Simulation summary

DB_As + F (As back-bonded to 2 Ga and 1 In) near the Al₂O₃/In₀.₅Ga₀.₅As(110) interface (0.6 Å into In₀.₅Ga₀.₅As from interface 1 (top (110) face of In₀.₅Ga₀.₅As, in contact with Al₂O₃)) was studied in hybrid DFT (HSE06) (remark: one site in one model; shallow levels aren't counted; a lower structure may be missing; the passivant doesn't stay bonded at the defect; the defect moves or rebonds away from this site), where its thermodynamically stable charge state for EF at the In₀.₅Ga₀.₅As valence band maximum equals 0.00 e and its stable defect charge state at EF = EC of In₀.₅Ga₀.₅As equals -2 e.